{"compound": "yttrium indium sulfide (YInS3)", "space_group": "Cmc21", "method": "HSE06+D3", "formation energy [eV/atom]": -1.52}
{"compound": "barium gold oxide (Ba3Au2O)", "space_group": "Cmcm", "method": "r2SCAN+rVV10", "formation energy [eV/atom]": -1.38}
{"compound": "baddeleyite-type niobium(V) oxynitride", "space_group": "P21/c", "method": "optB86b-vdW", "formation energy [eV/atom]": -1.95}
{"compound": "PrSn2 intermetallic", "space_group": "Cmmm", "method": "r2SCAN", "formation energy [eV/atom]": -0.68}